Q: What does ωB97X-D3(BJ) give for the product complex of the gas-phase ligand exchange TiI4 + AlCl3 → TiClI3 + AlCl2I (singlet)?
A: The d(Ti–I) for the bond broken by the reaction is 4.73 Å, the Mayer bond index of the Ti-I bond that the reaction cleaves is 0.00, the d(Al–Cl) for the bond broken by the reaction is 2.22 Å, the Mayer bond index of the Al-Cl bond that the reaction cleaves is 0.74, the r_Ti–Cl (bond formed during the reaction) is 2.46 Å and the titanium-chlorine bond order from Mayer analysis for the bond that the reaction forms is 0.61.

Task: estimate the ωB97X-D3(BJ) result for the gas-phase complex formed between TiI₄ and (CH₃)₂NNH₂ before protolysis releases HI and leaves Ti(CH₃N(CH₃)NH)I3 (spin-zero state).
Answer: d(Ti–I) for the bond broken by the reaction 2.64 Å, Mayer bond index of the Ti-I bond that the reaction cleaves 1.03, d(H–N) for the bond broken by the reaction 1.01 Å, Mayer bond index of the H-N bond that the reaction cleaves 0.92, r_Ti–N (bond formed during the reaction) 2.19 Å and titanium-nitrogen bond order from Mayer analysis for the bond that the reaction forms 0.84

Task: estimate the ωB97X-D3(BJ) result for the insertion TiI₄(g) + SiF₂(g) → Ti(SiF₂I)I₃(g) (remark: the bond is only partly broken in the product).
Answer: Ti–I distance in the product (broken bond) 2.77 Å, MBO of the broken Ti–I bond in the product 0.70, Ti-Si distance in the product (new bond) 2.44 Å, Mayer bond order of the new Ti-Si bond in the product 0.87, Si-I distance in the product (new bond) 2.52 Å and Mayer bond order of the new Si-I bond in the product 0.82

Task: estimate the ωB97X-D3(BJ) result for TiI₄ + HCl → TiClI₃ + HI (gas-phase protonolysis).
Answer: bond length r(Ti–I) (reactant 1, reacting bond) 2.49 Å, Mayer bond order of the reacting Ti-I bond in the first reactant 1.33, Hirshfeld partial charge on the Ti atom of the first reactant 0.17 e, R_H–Cl (reacting bond in reactant 2) 1.28 Å and Mayer bond order in reactant 2 of the H–Cl bond involved in the reaction 0.99